Simulation summary

β-Si$_{3}$N$_{4}$(0001) functionalized with NH$_{2}$ at 6.0/nm² and NH at 6.0/nm², band of the symmetric C-H stretch of CH2 bonded to C and Si (one mode per cell) at the reacting site after the step N-H* + Si(nPr)Cl3 → N-Si(nPr)Cl2* + HCl, 1.5 nm² cell | r2SCAN+rVV10 (remark: such values missed their lab check in r2SCAN+rVV10; the product may have lower forms) | harmonic frequency: 2989 cm⁻¹ | Morse estimate of the anharmonic vibrational wave number: 2859 cm⁻¹ | harmonic band position after H → D exchange: 2175 cm⁻¹
monoclinic HfO$_{2}$ in P2$_{1}$/c, hydrogen–hydrogen defect pair (H$_{\mathrm{i}}$–H$_{\mathrm{i}}$), charge 0, C1 symmetry, local vibrational mode: the 2nd highest of 4, a rattling of H2 mixed with its rotation, which is far from harmonic | RPBE at r2SCAN's lattice | harmonic vibrational frequency: 1224 cm⁻¹
α-cristobalite SiO2(101) with 4.9 single silanols per nm², band of the O-H stretch of hydrogen-bonded OH bonded to Si (the lower in wavenumber of 2 such; one mode per cell) at the reacting site after the step O-SiH3* + H2O → O-SiH2(OH)* + H2 (earlier: SiH3(NiPr2) binds at O-H and loses NiPr2 as HNiPr2), 1.6 nm² cell | rev-vdW-DF2 (remark: such values missed their lab check in r2SCAN+rVV10; the product may have lower forms) | harmonic frequency: 3285 cm⁻¹
Si(001)(2×1)-H, band of the bend of SiH bonded to three Si (4 modes per cell) at the reacting site before the step BH3(g) + H* → BH2* + H2(g) (at a surface Si atom), 2.4 nm² cell | rev-vdW-DF2 | intensity-weighted ⟨ν̃_harm⟩: 599 cm⁻¹
alpha-Al$_{2}$O$_{3}$ in R-3c, fluorine–hydrogen defect pair (F$_{\mathrm{O}}$–H$_{\mathrm{i}}$), charge 0, C1 symmetry, local vibrational mode: the 3rd highest of 3 | HSE06 at r2SCAN's lattice | harmonic vibrational frequency (80-site supercell, single k-point): 1032 cm⁻¹
GaN, boron–magnesium defect pair (B$_{\mathrm{Ga}}$–Mg$_{\mathrm{Ga}}$), charge -1, C1 symmetry, local vibrational mode: the highest of 8 | HSE06 at r2SCAN's lattice | harmonic vibrational frequency: 821 cm⁻¹
H-terminated Ge(110) (one H per surface Ge atom), band of the bend of GeH bonded to three Ge (24 modes per cell), 1.4 nm² cell | rev-vdW-DF2 | intensity-weighted ⟨ν̃_harm⟩: 542 cm⁻¹
InGaZnO$_{4}$ in P2/m, hydrogen–oxygen defect pair (H$_{\mathrm{i}}$–O$_{\mathrm{i}}$), Ga and Zn ordered in rows, charge +1, C1 symmetry, local vibrational mode: the highest of 4, mainly a stretch of O-H | r2SCAN meta-GGA (remark: rough, as the stretch pulls hard on its neighbours) | harmonic vibrational frequency: 3289 cm⁻¹ | harmonic wavenumber with deuterium substituted for the hydrogen atom of the defect: 2392 cm⁻¹ | harmonic frequency ω with an O atom 0.99 Å away from the defect's H labeled as ¹⁸O instead of ¹⁶O: 3279 cm⁻¹
4H-SiC, vacancy–hydrogen defect pair (Vac$_{\mathrm{C}}$–H$_{\mathrm{i}}$), 4H polytype, charge +3, C1 but nearly Cs symmetry, local vibrational mode: the only one | r2SCAN meta-GGA (remark: may lie within the host's longitudinal optical band) | harmonic vibrational frequency: 990 cm⁻¹